Computed values

compound, space group, functional, formation energy from the elements [eV/atom]
švenekite (CaH4As2O8), -, r²SCAN, -1.56
hexagonal La6IrSn2, "P-62m, #189", r²SCAN, -0.70
monoclinic Rb3AlCl6, "P2_1/c, #14", r2SCAN+rVV10, -2.15
orthorhombic Pb2InAlS5, "Cmc2_1, #36", r²SCAN, -0.87
type-I clathrate Ba4Ga3Si20, -, r²SCAN, -0.23
orthorhombic ErPdGa2, "Cmcm, #63", r²SCAN, -0.86
cubic TbRh3C, "Pm-3m, #221", r²SCAN, -0.57
K2ThBr8, C2/m, r2SCAN+rVV10, -1.57
cubic Fr2TlYCl6, "Fm-3m, #225", r2SCAN+rVV10, -2.28
monoclinic KInPu2Cl8, "P2/m, #10", r2SCAN+U, -2.13
Pd5Ge3, C2/c, r²SCAN, -0.41
monoclinic Cd(BF4)2, "C2/c, #15", r²SCAN, -2.92
GdScSb, P4/nmm, r2SCAN+rVV10, -1.01
rhombohedral Co3TeO8, "R-3m, #166", r2SCAN+U, -1.00
orthorhombic Rb2CoBr5, "Pmmm, #47", r2SCAN+U+rVV10, -1.20
monoclinic KBi, "P2_1/c, #14", r2SCAN+rVV10, -0.48
C9H6O2, P-1, r2SCAN+rVV10, -0.12
monoclinic HoY2Ag3S6, "C2/m, #12", r2SCAN+rVV10, -1.54
CuAlGeS4, I-4, r²SCAN, -0.72
monoclinic BiFeO3, "Pm, #6", r2SCAN+U, -1.53
CuMgP4O12, C2/c, r2SCAN+U, -2.38
monoclinic LiAgPu2Se4, "P2/m, #10", r²SCAN, -1.50
Sr2Pd2Ag3, C2/m, r²SCAN, -0.36
monoclinic TlCaO2Cl, "P2_1/m, #11", r²SCAN, -1.82